Simulation summary

crystal; symmetry; case; functional; remark; result; experimental value
potassium chromium disulfide (KCrS2); R3m, No. 160; Sn at the Cr position, 1/7 substitution; DFT-r2SCAN; -; "total spin magnetic moment of the cell 17 Bohr magnetons; largest local spin magnetic moment μ_spin 2.925 Bohr magnetons"; -
Ca2Ni; Cmcm, No. 63; -; r2SCAN+rVV10; doubtful: it includes the strain energy of another functional's geometry; formation enthalpy -0.03 eV/atom; -
RuCoPbO6; P312, No. 149; -; DFT-HSE06; -; net magnetic moment μ 0.14 μ_B/atom; -
BaSr2Zn(110) slab; P4mm, No. 99; d_slab = 5.7 Å; DFT-r2SCAN; -; electron work function 2.58 eV; -
Mg2CdHgSe4(11-20) slab; P3m1, No. 156; d_slab = 6.4 Å; N12; -; calculated band gap 1.87 eV; -
KNaPdS2; Cmc21, No. 36; neutral vacant Pd site, 50-atom host supercell; DFT-r2SCAN; doubtful; total spin magnetic moment of the cell 2 Bohr magnetons; -
Ti4Ag4Cu4Al3Ga; P-43m, No. 215; -; DFT-r2SCAN; -; "mass density 7.121 g/cm3; average distance from each atom to its closest neighbor 2.683 Å; lattice parameter a 6.212 Å; average distance from Al to its 8 nearest neighbors 2.686 Å; average distance from Ga to its 8 nearest neighbors 2.702 Å"; -
AuCu3(100) slab; I4/mmm, No. 139; d_slab = 7.4 Å; DFT-HSE06; -; calculated band gap 0.00 eV; bulk AuCu3 (phase not stated): band gap = 0 eV (metallic, no gap)
Nb2Mo3Se10; Cm, No. 8; free-standing 2D crystal, 2 ML; BEEF-vdW; -; calculated band gap 0.00 eV; -
AgGaOS(001) slab; P21/c, No. 14; d_slab = 5.8 Å; DFT-r2SCAN; -; E_vac − E_CBM 3.98 eV; -
Rh3Cu(100) slab; I4/mmm, No. 139; d_slab = 3.7 Å; optB88-vdW; doubtful: it includes the strain energy of another functional's geometry; surface energy σ 2.27 J/m2; -
Rb2Zn2OS2; C2/m; neutral O interstitial, 28-atom cell, from the pure elements; DFT-PBEsol; -; defect formation energy -0.69 eV; -
InGa4P2As3; I-4m2, No. 119; -; r2SCAN+D4; doubtful: it includes the strain energy of another functional's geometry; formation enthalpy -0.43 eV/atom; -
In3AlP2As2; Amm2, No. 38; -; DFT-HSE06; -; "calculated largest energy gap near the Fermi level 1.299 eV; calculated energy separation between the highest filled and lowest empty states 1.299 eV"; -
BaY3Ru; P63/mmc, No. 194; -; DFT-PBEsol; -; density of states within about 0.4 eV of the Fermi energy 0.948 states/eV per atom; -
Fe6Co5NiPt2; Amm2; -; EAM (force field); -; mean atomic volume 11.5 Å³ per atom; -